First-principles data

| Formula | Space group | Case | Functional | Remark | Result |
|---|---|---|---|---|---|
| Mg3GeO4 | Cm | +3% biaxial strain in the (010) plane | rev-vdW-DF2 | - | longest distance from Ge to its first shell of neighbours 1.902 Å; strain normal to the (010) plane -1.203 % |
| ScPb2BiO6 | P4/mmm | - | DFT (LDA) | doubtful: the gap is so narrow that the bands may be crossed or inverted | theoretical smallest direct gap 0.077 eV |
| In2PAs | R3m | - | DFT-r2SCAN | without LO-TO splitting | highest zone-center phonon 307 cm-1 |
| orthorhombic Ca2Si | - | +5.4% shear strain between [100] and [010] | PET-OMAD-S (machine-learned potential) | - | energy relative to the unstrained cell 8.465 meV/atom; shear stress 1.899 GPa |
| CdPSe3 | R-3 | -2% biaxial strain in the (0001) plane | r²SCAN+D3(BJ) | - | volume 24.0 Å³/atom |
| hexagonal Y2O2S | P-3m1 | - | DFT-PBE | - | electron effective mass 0.68 m_e |
| V2Te3 | R-3 | - | optB86b-vdW | doubtful: it includes the strain energy of another functional's geometry | formation energy -0.28 eV/atom |
| Ti3Ru5RhAl3 | P4mm | +4.5% uniaxial strain along [100] | DFT-PBE | - | lattice constant c 17.91 Å; density 7.987 g/cm³; mean distance to the nearest neighbour 2.630 Å; shortest distance from Ti to its first shell of neighbours 2.607 Å; longest distance from Ti to its first shell of neighbours 3.196 Å; mean transverse strain -1.141 % |